Computed values

amorphous Si3N4 with 4.3 NH2 and 4.3 NH per nm², reaction C5H9O2* + H2O → tBuCOOH + OH* at a full inhibitor layer of pivalic acid (bound by tBuCOOH + NH2* → C5H9O2* + NH3; 3.4 per nm²), 1.16 nm² cell, gas at 10 Pa; transition-state theory on optB88-vdW//r2SCAN+rVV10 (remark: r2SCAN+rVV10 missed its lab check on layers' densities and losses; a higher saddle may lie on the way; its edge-sharing tetrahedra may be unusually reactive; one patch of a glass that a learned potential made; the loss may only thin the layer; the slab has a lower form); log10 of the net rate per site in s⁻¹, ignoring competing reactions (150 °C) -7.9; log10 of the net rate per site in s⁻¹, ignoring competing reactions (250 °C) -6.5; log10 of the net rate per site in s⁻¹, ignoring competing reactions (350 °C) -5.5; log10 of the net rate per site in s⁻¹, ignoring competing reactions (450 °C) -4.8
OH-terminated amorphous HfO2 (6.7 OH nm⁻²), reaction C2H5O* + H2 → EtOH + H* at a full inhibitor layer of ethanol (bound by EtOH + OH* → C2H5O* + H2O; 5.9 per nm²), in-plane cell area 1.19 nm², pressure of the gas 10 Pa; transition-state theory on HSE06-D3(BJ)//r2SCAN+rVV10 (remark: r2SCAN+rVV10 missed its lab check on layers' densities and losses; one patch of a glass that a learned potential made; the reference surface relaxed to a lower form); log10 of the net rate per site in s⁻¹, ignoring competing reactions (150 °C) -11.1; log10 of the net rate per site in s⁻¹, ignoring competing reactions (250 °C) -8.0; log10 of the net rate per site in s⁻¹, ignoring competing reactions (350 °C) -6.2; log10 of the net rate per site in s⁻¹, ignoring competing reactions (450 °C) -4.9
clean ruthenium (0001) surface, reaction Hf(NMe2)4 → C8H23HfN4* + H* (by C-H scission; Hf(NMe2)4 = tetrakis(dimethylamido)hafnium) at a full inhibitor layer of butylamine (bound by BuNH2 → C4H10N* + ½ H2; 2.5 per nm²), less one molecule per cell,, in-plane cell area 1.57 nm², pressure of the gas 10 Pa; transition-state theory on rev-vdW-DF2//r2SCAN+rVV10 (remark: not checked against measurements; assumes that the H is carried off; with estimated vibrations); log10 of the net rate per site in s⁻¹, ignoring competing reactions (150 °C) 4.1; log10 of the net rate per site in s⁻¹, ignoring competing reactions (250 °C) 3.5; log10 of the net rate per site in s⁻¹, ignoring competing reactions (350 °C) 2.0
amorphous Al2O3 with 7.2 OH per nm², reaction [C2H5O]* + MoOCl4 → Cl* + [C2H5O]MoOCl3 at a full inhibitor layer of ethanol (bound by EtOH + OH* → C2H5O* + H2O; 5.4 per nm²), less one molecule per cell,, 1.11 nm² cell, gas at 10 Pa; transition-state theory on HSE06-D3(BJ)//r2SCAN+rVV10 (remark: not checked against measurements; an unconfirmed saddle; in the adsorbed product the ligand only bridges to the surface; one patch of a glass that a learned potential made; the slab has a lower form; with estimated vibrations); log10 of the net rate per site in s⁻¹, ignoring competing reactions (250 °C) 1.9; log10 of the net rate per site in s⁻¹, ignoring competing reactions (400 °C) 1.6; log10 of the net rate per site in s⁻¹, ignoring competing reactions (550 °C) 1.3
methylated amorphous SiO2 as a model for SiOCH, with 2.8 Si–CH3 nm⁻² and 1.4 OH nm⁻², reaction [C10H22Si]H* + RuO4 → [C10H22Si]ORuO2(OH)* at a full inhibitor layer of (dimethylamino)dimethyl(octyl)silane (bound by SiMe2(nOct)(NMe2) + H* → SiC10H23* + C2H7N; 0.7 per nm²), in-plane cell area 1.45 nm², pressure of the gas 10 Pa; transition-state theory on rev-vdW-DF2//r2SCAN+rVV10 (remark: not checked against measurements; one patch of a glass that a learned potential made; the product can fall back, so it assumes a further step that takes 1 s; the slab may have a lower form; with estimated vibrations); log10 of the net rate per site in s⁻¹, ignoring competing reactions (150 °C) -6.8; log10 of the net rate per site in s⁻¹, ignoring competing reactions (250 °C) -7.9; log10 of the net rate per site in s⁻¹, ignoring competing reactions (350 °C) -8.7
Cu(100), with half a layer of Cl in fourfold hollows (c(2×2)), reaction H2 → H* + H* (on the surface's metal atoms), in-plane cell area 1.01 nm², pressure of the gas 10 Pa; transition-state theory on rev-vdW-DF2//r2SCAN+rVV10 (remark: r2SCAN+rVV10 missed its lab check on barriers; assumes that the H is carried off; with estimated vibrations); log10 of the net rate per site in s⁻¹, ignoring competing reactions (150 °C) -16.4; log10 of the net rate per site in s⁻¹, ignoring competing reactions (250 °C) -12.8; log10 of the net rate per site in s⁻¹, ignoring competing reactions (350 °C) -10.3; log10 of the net rate per site in s⁻¹, ignoring competing reactions (450 °C) -8.5
clean molybdenum (110) surface, reaction MoO2Cl2 → MoOCl2* + O* at a full inhibitor layer of methanethiol (bound by MeSH → CH3S* + ½ H2; 7.8 per nm²), in-plane cell area 1.54 nm², pressure of the gas 10 Pa; transition-state theory on optB88-vdW//r2SCAN+rVV10 (remark: not checked against measurements; from a constrained structure, not a true saddle; the adsorbed precursor is ionized, so this holds only at about one per cell; the product can fall back, so it assumes a further step that takes 1 s; the top may be a constrained point on the way into the layer; with estimated vibrations); log10 of the net rate per site in s⁻¹, ignoring competing reactions (250 °C) -3.0; log10 of the net rate per site in s⁻¹, ignoring competing reactions (400 °C) -5.5; log10 of the net rate per site in s⁻¹, ignoring competing reactions (550 °C) -7.1
clean tungsten (110) surface, reaction Mo(PhEt)2 → C16H19Mo* + H* (by C-H scission; Mo(PhEt)2 = bis(ethylbenzene)molybdenum) at a full inhibitor layer of butanal (bound by butanal → C4H7O* + ½ H2; 4.0 per nm²), less one molecule per cell,, in-plane cell area 1.48 nm², pressure of the gas 10 Pa; transition-state theory on rev-vdW-DF2//r2SCAN+rVV10 (remark: not checked against measurements; assumes that the H is carried off; with estimated vibrations); log10 of the net rate per site in s⁻¹, ignoring competing reactions (150 °C) 2.6; log10 of the net rate per site in s⁻¹, ignoring competing reactions (250 °C) 1.5; log10 of the net rate per site in s⁻¹, ignoring competing reactions (350 °C) 0.9
bare TiN(100) slab, reaction PhNMe2 → C8H10N* + H* (by C-H scission, with the H going to the surface's N; PhNMe2 = N,N-dimethylaniline), in-plane cell area 1.16 nm², pressure of the gas 10 Pa; transition-state theory on rev-vdW-DF2//r2SCAN+rVV10 (remark: this method missed its lab check on sticking probabilities; the product can fall back, so it assumes a further step that takes 1 s; with estimated vibrations); log10 of the net rate per site in s⁻¹, ignoring competing reactions (150 °C) -14.9; log10 of the net rate per site in s⁻¹, ignoring competing reactions (250 °C) -14.9; log10 of the net rate per site in s⁻¹, ignoring competing reactions (350 °C) -14.9; log10 of the net rate per site in s⁻¹, ignoring competing reactions (450 °C) -14.9
Si(110) at 1 ML H coverage (one H on every top-layer Si), reaction Si-H* + SiHCl3 → Si-SiCl3* + H2, in-plane cell area 1.25 nm², pressure of the gas 10 Pa; transition-state theory on r2SCAN+rVV10 (remark: this method missed its lab check on sticking probabilities; with estimated vibrations); log10 of the net rate per site in s⁻¹, ignoring competing reactions (150 °C) -27.3; log10 of the net rate per site in s⁻¹, ignoring competing reactions (250 °C) -22.1; log10 of the net rate per site in s⁻¹, ignoring competing reactions (350 °C) -18.5; log10 of the net rate per site in s⁻¹, ignoring competing reactions (450 °C) -15.9
bare Pt(111), reaction Hf(NMe2)4 → Hf(NMe2)3* + NMe2* (Hf(NMe2)4 = tetrakis(dimethylamido)hafnium), 1.07 nm² cell, gas at 10 Pa; transition-state theory on optB88-vdW//r2SCAN+rVV10 (remark: r2SCAN+rVV10 missed its lab check on sticking probabilities; a higher saddle may lie on the way; crowded by its periodic images; its electronic state is in doubt; the product can fall back, so it assumes a further step that takes 1 s; with estimated vibrations); log10 of the net rate per site in s⁻¹, ignoring competing reactions (150 °C) -4.2; log10 of the net rate per site in s⁻¹, ignoring competing reactions (250 °C) -3.1; log10 of the net rate per site in s⁻¹, ignoring competing reactions (350 °C) -2.3; log10 of the net rate per site in s⁻¹, ignoring competing reactions (450 °C) -1.8
model native oxide of Cu: Cu2O(100), bridging OH coverage 5.6 per nm², reaction O-H* + HfCl4 → O-HfCl3* + HCl at a full inhibitor layer of ethanol (bound by EtOH + OH* → C2H5O* + H2O; 5.6 per nm²), less one molecule per cell,, in-plane cell area 1.43 nm², pressure of the gas 10 Pa; transition-state theory on optB88-vdW//r2SCAN+rVV10 (remark: not checked against measurements; with estimated vibrations); log10 of the net rate per site in s⁻¹, ignoring competing reactions (150 °C) 0.9; log10 of the net rate per site in s⁻¹, ignoring competing reactions (250 °C) 0.6; log10 of the net rate per site in s⁻¹, ignoring competing reactions (350 °C) 0.5
hydroxylated monoclinic ZrO2(-111) facet bearing 4.5 bridging OH groups per square nanometer, reaction BuPO3H2 → O2P(OH)Bu* + H* (by O-H scission; BuPO3H2 = butylphosphonic acid), in-plane cell area 1.33 nm², pressure of the gas 10 Pa; transition-state theory on HSE06-D3(BJ)//r2SCAN+rVV10 (remark: r2SCAN+rVV10 missed its lab check on sticking probabilities; a lower path may exist; includes a rearrangement of the surface; the product can fall back, so it assumes a further step that takes 1 s; the product is barely a minimum); log10 of the net rate per site in s⁻¹, ignoring competing reactions (150 °C) 0.2; log10 of the net rate per site in s⁻¹, ignoring competing reactions (250 °C) 0.2; log10 of the net rate per site in s⁻¹, ignoring competing reactions (350 °C) 0.2; log10 of the net rate per site in s⁻¹, ignoring competing reactions (450 °C) 0.1